DFT results

an O vacancy near the interface of nitrided SiO2 on 4H-SiC(11-20), 4.6 Å into the amorphous SiO2 from interface 1, at a site bonded to 2 Si | DFT-HSE06 (remark: one site in one model; one charge is only metastable; this method missed its lab check) | (+1/0) charge transition level above the a-SiO₂ VBM 1.33 eV | (+1/0) charge transition level below the CBM of amorphous SiO₂ 6.14 eV
Sb on Si's site near the interface of SiO2 on Si(001) (model 3), a-SiO₂ side, 1.2 Å from interface 2, site with 4 O nearest neighbors | DFT-HSE06 (remark: one site in one model; includes a wider rearrangement of the stack; not converged with the cell's size; this method missed its lab check) | (0/-1) charge transition level above the a-SiO₂ VBM 4.89 eV | (0/-1) charge transition level below the CBM of amorphous SiO₂ 2.58 eV
Ge vacancy near the SiO₂/relaxed Si₀.₂₅Ge₀.₇₅(001) interface, 9.0 Å from interface 2 on the Si₀.₂₅Ge₀.₇₅ side, at a site with 3 Ge and 1 Si nearest neighbours | DFT-HSE06 (remark: one site in one model; one charge is only metastable; not converged with the cell's size; this method missed its lab check) | (-3/-4) charge transition level above the a-SiO₂ VBM 5.56 eV | (-3/-4) charge transition level below the CBM of amorphous SiO₂ 1.91 eV
C_Hf defect near the interface between amorphous HfO₂ and the amorphous SiO₂ beneath it, a-SiO₂ side, 0.1 Å from interface 2, site with 7 O nearest neighbors | DFT-HSE06 (remark: one site in one model; includes a wider rearrangement of the stack; not converged with the cell's size; this method missed its lab check) | (-2/-4) charge transition level above the a-SiO₂ VBM 5.22 eV | (-2/-4) charge transition level below the CBM of amorphous SiO₂ 2.26 eV
N vacancy near the interface of SiO2 on Si3N4 (model 2), a-Si₃N₄ side, 6.3 Å from interface 2, site with 3 Si nearest neighbors | DFT-HSE06 (remark: one site in one model; this method missed its lab check) | (+1/0) charge transition level above the a-SiO₂ VBM 4.13 eV | (+1/0) charge transition level below the CBM of amorphous SiO₂ 3.35 eV | (0/-1) charge transition level above the a-Si₃N₄ VBM 2.61 eV | (0/-1) charge transition level below the CBM of amorphous Si₃N₄ 1.83 eV | (0/-1) charge transition level above the a-SiO₂ VBM 5.22 eV | (0/-1) charge transition level below the CBM of amorphous SiO₂ 2.25 eV